DFT results

We ran r2SCAN ΔSCF on r2SCAN+rVV10 geometries on a C atom (bonded to O and 2 C; one of 2 alike) of intact adsorbed acetylacetone (enol) on Al2O3 (amorphous, 7.2 surface F per nm²) (coverage 0.90 × 10¹⁴ cm⁻²) (remark: not checked against measurements; one small patch, and a learned potential made the glass; the surface is metastable, as it has a lower form; less sure, as electrons probably drifted into a level that the hole pulls down) and found that its core-level C 1s binding-energy shift (relative to C bonded to O and 2 C in gaseous Hacac, 1.25, 1.43 and 1.50 Å from its heavy neighbours) is 1.07 eV and its final-state (screening) part of the C 1s shift (relative to C bonded to O and 2 C in gaseous Hacac, 1.25, 1.43 and 1.50 Å from its heavy neighbours) is -0.99 eV.